Simulation summary

Cu2CdSiSSe3 [Cm, #8], +1.6% uniaxial strain along [100] by r²SCAN+rVV10 → theoretical smallest valence-to-conduction band gap at the same k-point 0.861 eV
HfV5C3N3 [P3m1, #156] by AM05 → mean density of states in a window of roughly ±0.4 eV centred on E_F 0.527 states/eV per atom
AlB4N3P2 [R3m, #160] by vdW-DF-cx → conduction-band effective mass 0.41 m_e
Zn2SiGeSe6 [R3, #146], -0.75% uniaxial strain along [0001] by rVV10 → min. optical phonon freq. at Γ (imag. as negative) 60.51 cm^-1